First-principles data

A Si atom (in C5H13OSi; bonded to O and 2 C, and to O of the surface) of the adsorbed product of the step O-SiMe2(NMe2)* + iPrOH → O-SiMe2(OiPr)* + HNMe2 (earlier: SiMe2(NMe2)2 binds at O-H and loses NMe2 as HNMe2) on α-cristobalite SiO2(101) with 4.9 single silanols per nm² (coverage 0.61 per nm²) was studied in r2SCAN ΔSCF on r2SCAN+rVV10 geometries (remark: not checked against measurements; the product may have lower forms), where its Si 2p3/2 CLS w.r.t. Si coordinated to 2 N and 2 C in the free Me2Si(NMe2)2 molecule equals 1.62 eV, its initial-state part of the Si 2p3/2 shift (relative to Si bonded to 2 N and 2 C in gaseous SiMe2(NMe2)2) equals 1.92 eV and its final-state (screening) part of the Si 2p3/2 shift (relative to Si bonded to 2 N and 2 C in gaseous SiMe2(NMe2)2) equals -0.30 eV.